Computed values

## boron-doped zinc blende Al₀.₇₅Sc₀.₂₅N, 12.5 at.% on the cation sublattice, relaxed lattice parameters and positions (zero stress), one Al₃₀Sc₁₂B₆N₄₈ SQS, no configurational averaging
HSE06 on r2SCAN+rVV10 geometries results
remark: this method missed its lab check
calculated energy gap (counting any defect levels): 3.16 eV

## rocksalt MgO, (111) film at 0% biaxial strain, space group Fm-3m
GGA-PBEsol results
remark: not checked against measurements
calculated energy gap: 4.65 eV

## La-doped m-Hf₀.₅Zr₀.₅O₂ (P21/c), 12.5 cat% La, with 3.12% compensating O vacancies, relaxed lattice parameters and positions (zero stress), one Hf₁₄Zr₁₄La₄O₆₂ SQS, no configurational averaging
GGA-PBEsol results
remark: not checked against measurements
calculated energy gap (counting any defect levels): 3.60 eV

## NaCl-type GaN with Ge on 12.5% of cation sites, compensated by 4.17% cation-site vacancies, relaxed lattice parameters and positions (zero stress), one Ga₄₀Ge₆N₄₈ SQS, no configurational averaging
HSE06 on r2SCAN+rVV10 geometries results
remark: this method missed its lab check
calculated energy gap (counting any defect levels): 2.06 eV

## wurtzite Ga0.75Sc0.25N with compensating vacancies on 2.08% of the cation sites and compensating vacancies on 2.08% of the N sites, stress-free, one quasi-random Ga35Sc12N47 cell, lowest unconstrained path found for polarization reversal in 48 formula units
HSE06 on r2SCAN+rVV10 geometries results
calculated energy gap (at the transition state): 2.40 eV

## scandium-doped wurtzite ZnO (4.17% of the cation sites) with 2.08% compensating cation vacancies, relaxed lattice parameters and positions (zero stress), one Zn₄₅Sc₂O₄₈ SQS, no configurational averaging
r2SCAN+rVV10 results
remark: the same calculation in HSE06 missed its lab check
calculated energy gap (counting any defect levels): 1.21 eV

## monoclinic (P21/c) Hf0.5Zr0.5O2 with Sc on 12.5% of the cation sites and compensating vacancies on 3.12% of the O sites, clamped to the polar phase's (111) plane at +2% biaxial strain, in its own lowest orientation, one quasi-random Hf14Zr14Sc4O62 cell
r2SCAN+rVV10 results
remark: not checked against measurements
calculated energy gap (counting any defect levels): 3.97 eV

## wurtzite Ga₀.₇₅Sc₀.₂₅N containing 4.17 at.% lutetium relative to total cations, relaxed lattice parameters and positions (zero stress), one Ga₃₄Sc₁₂Lu₂N₄₈ SQS, no configurational averaging
r2SCAN+rVV10 results
remark: the same calculation in HSE06 missed its lab check
calculated energy gap (counting any defect levels): 2.82 eV

## perovskite-type SrTiO₃ incorporating 2 H in the interstices and 1 vacancy on the Sr sublattice per 8 formula units, cell relaxed to zero stress, most favorable configuration found, in space group Pm
r2SCAN+rVV10 results
remark: not checked against measurements
calculated energy gap: 2.44 eV

## 1L-Bi₂Se₃ on polar 1L α-In₂Se₃, commensurate 1×1 on 1×1 cell with the polar layer strained, its dipole moment away from Bi₂Se₃, contact on its octahedrally coordinated side
r2SCAN+rVV10 results
remark: not checked against measurements
calculated energy gap: 0.64 eV

## layered hexagonal AlN doped with 33.3 cat% Y, held flat, relaxed lattice parameters and positions (zero stress), one Al₃₂Y₁₆N₄₈ SQS, no configurational averaging
HSE06 on r2SCAN+rVV10 geometries results
remark: this method missed its lab check
calculated energy gap (counting any defect levels): 2.55 eV

## calcium and vanadium co-doped AlN, rocksalt phase, at 25% and 12.5% of the cation sites, respectively, relaxed lattice parameters and positions (zero stress), one Al₃₀Ca₁₂V₆N₄₈ SQS, no configurational averaging
r2SCAN+rVV10 results
remark: the same calculation in HSE06 missed its lab check
calculated energy gap (counting any defect levels): 1.24 eV

## Sc,Nb co-doped antipolar orthorhombic Pbca HfO₂ with 3.12% Sc and 3.12% Nb on the cation sites, relaxed lattice parameters and positions (zero stress), one Hf₃₀ScNbO₆₄ SQS, no configurational averaging
HSE06 on r2SCAN+rVV10 geometries results
remark: not checked against measurements
calculated energy gap (counting any defect levels): 4.72 eV

## Ni-doped polar orthorhombic Hf₀.₅Zr₀.₅O₂ (Pca2₁) with Ni on 9.38% of cation sites and charge-compensating vacancies on 4.69% of O sites, zero stress, one Zr₁₅Hf₁₄Ni₃O₆₁ SQS supercell, coherent switching, oxygen moving across the cation planes, Pbcm pathway
HSE06 on r2SCAN+rVV10 geometries results
calculated energy gap (at the transition state): 3.94 eV

## polar orthorhombic (Pca21) Hf0.5Zr0.5O2 with Ge on 6.25% of the cation sites and uncompensated vacancies on 3.12% of the O sites, stress-free, one quasi-random Hf15Zr15Ge2O62 cell
DFT-LDA results
remark: not checked against measurements
calculated energy gap (counting any defect levels): 2.41 eV

## Hf₀.₅Zr₀.₅O₂, tetragonal, S.G. P42/nmc, 37.5% of cation sites occupied by Ti, relaxed lattice parameters and positions (zero stress), one Ti₁₂Hf₁₀Zr₁₀O₆₄ SQS, no configurational averaging
r2SCAN+rVV10 results
remark: not checked against measurements; the tetragonal cell is distorted, and is tetragonal only on average
calculated energy gap (counting any defect levels): 3.31 eV

## zinc and tantalum co-doped GaN, rocksalt phase, at 33.3% and 16.7% of the cation sites, respectively, relaxed lattice parameters and positions (zero stress), one Ga₂₄Zn₁₆Ta₈N₄₈ SQS, no configurational averaging
GGA-PBEsol results
remark: the same calculation in HSE06 missed its lab check
calculated energy gap (counting any defect levels): 1.34 eV

## perovskite SrTiO₃ with 1 Zn and 2 Ta both substituting for Ti per 8 formula units, lowest in energy of the arrangements tried, cell shape and volume relaxed, space group P1
HSE06 on r2SCAN+rVV10 geometries results
remark: not checked against measurements; its symmetry isn't settled
calculated energy gap: 3.00 eV

## charge-compensated Al/Y co-doped polar orthorhombic Hf₀.₅Zr₀.₅O₂ (Pca2_1) with Al on 6.25% and Y on 6.25% of cation sites and vacancies on 3.12% of O sites, zero stress, one Hf₁₄Zr₁₄Al₂Y₂O₆₂ SQS supercell, coherent switching, oxygen moving across the cation planes, Pbcm pathway
HSE06 on r2SCAN+rVV10 geometries results
calculated energy gap (at the transition state): 4.67 eV

## La-doped m-ZrO₂ (P21/c), 12.5 cat% La, with 3.12% compensating O vacancies, in-plane cell vectors of the polar phase's (001) plane scaled by +2% biaxial strain, own orientation of lowest energy, one special quasi-random Zr₂₈La₄O₆₂ cell
HSE06 on r2SCAN+rVV10 geometries results
remark: not checked against measurements
calculated energy gap (counting any defect levels): 5.11 eV

## Sc:Hf₀.₅Zr₀.₅O₂, tetragonal P42/nmc, 6.25% cation-site substitution with 1.56% compensating and 3.12% additional uncompensated O-site vacancies, relaxed lattice parameters and positions (zero stress), one Hf₁₅Zr₁₅Sc₂O₆₁ SQS, no configurational averaging
HSE06 hybrid DFT results
remark: not checked against measurements; the tetragonal cell is distorted, and is tetragonal only on average
calculated energy gap (counting any defect levels): 1.80 eV

## vacancy-compensated Ge-doped zinc-blende Al₀.₇₅Sc₀.₂₅N (Ge on 18.8% and vacancies on 6.25% of cation sites), relaxed lattice parameters and positions (zero stress), one Al₂₄Sc₁₂Ge₉N₄₈ SQS, no configurational averaging
HSE06 on r2SCAN+rVV10 geometries results
remark: this method missed its lab check
calculated energy gap (counting any defect levels): 3.02 eV

## the 180° domain wall on (10-10) in R3c LiNbO3, the X wall, at +3% biaxial strain across the polar axis
HSE06 on r2SCAN+rVV10 geometries results
remark: not checked against measurements
calculated energy gap (of a single domain, on the supercell's k-mesh): 4.93 eV
calculated energy gap (with the walls, on the supercell's k-mesh): 4.09 eV
valence band maximum relative to that of a single domain: 0.17 eV
conduction band edge energy referenced to the single-domain conduction band edge: -0.67 eV

## wurtzite ZnO containing 41.7 at.% cadmium relative to total cations, stress-free, one Zn₂₈Cd₂₀O₄₈ SQS, homogeneous ferroelectric reversal along the path through the layered-hexagonal nonpolar reference
HSE06 on r2SCAN+rVV10 geometries results
calculated energy gap (at the transition state): 1.76 eV